{"formula": "pair of bare W(110) and, as its reference, amorphous SiO₂ with 4.1 OH/nm²", "case": "initial uptake of trichloro(cyclopentadienyl)hafnium with no inhibitor, precursor pressure of 10 Pa", "xc": "transition-state theory on r²SCAN+rVV10 (no better than guessing on published processes)", "remark": "this method missed its lab check on sticking probabilities; first steps on ideal surfaces, not a film's selectivity; one patch of a glass that a learned potential made; the slab has a lower form; this approach missed its lab check on selectivity; uptake on SiO2 may be too low; uptake on W(110) may be too high", "log10 of the W(110)/SiO₂ uptake rate ratio at 150 °C": 1.2, "log10 of the W(110)/SiO₂ uptake rate ratio at 250 °C": 2.2, "log10 of the W(110)/SiO₂ uptake rate ratio at 350 °C": 2.8}